- La₃BiS₆ (R-3, no. 148), at 600 K: r²SCAN+rVV10 lattice thermal conductivity κL of an individual 100 nm crystallite along the a axis 1.1 W m⁻¹ K⁻¹, b-axis κph within one 100 nm crystallite 1.1 W m⁻¹ K⁻¹, intragranular κ_lat along the c axis (grain size 100 nm) 0.96 W m⁻¹ K⁻¹
- K₂NaInP₂ (Ibam, no. 72): r²SCAN+rVV10 lattice vibrational free energy at 50 K 28 meV atom⁻¹, lattice vibrational free energy at 100 K 24 meV atom⁻¹, lattice vibrational free energy at 200 K 3 meV atom⁻¹, lattice vibrational free energy at 298 K -29 meV atom⁻¹, lattice vibrational free energy at 600 K -171 meV atom⁻¹, lattice vibrational free energy at 1000 K -418 meV atom⁻¹
- Sr₃Al₂As₄ (C2/c, no. 15), at 600 K: r²SCAN+rVV10 median mean free path (MFP) of heat-conducting phonons 17 nm, median phonon group velocity (heat-carrying modes) 2.5 km s⁻¹, median phonon lifetime (heat-carrying modes) 5.7 ps
- Ga2GeO4 (Ama2): DFT-r2SCAN clamped-ion dielectric permittivity ε(∞) 3.55, lattice contribution to the permittivity ε_latt 5.59, refractive index n 1.88, optical birefringence 0.098, reflectance R (hν < Eg) 0.094, electronic contribution to the polarizability 11.3 Å³ per formula unit
- Rb₂CoF₆ (Fm-3m, no. 225): r²SCAN+U and HSE06 vibrational frequency with the highest IR intensity 634 cm⁻¹, IR intensity of the most intense mode 939 km/mol, ΣI_IR 1192 km/mol, wavenumber of the highest-lying longitudinal polar phonon 672 cm⁻¹
- MgCdSe₂ (Pmc2₁, no. 26), at 300 K: r²SCAN+rVV10 frequency below which phonons contribute 50% of κL in 100 nm grains 46 cm⁻¹, frequency below which phonons contribute 90% of κL in 100 nm grains 110 cm⁻¹
- Rh₂P (Fm-3m, no. 225): DFT-r2SCAN formation energy -0.84 eV/atom
- Mg3ZnSe4 (P-43m): r²SCAN+rVV10 average on-site force constant of Mg 102 N/m, average on-site force constant of Zn 91 N/m, average on-site force constant of Se 120 N/m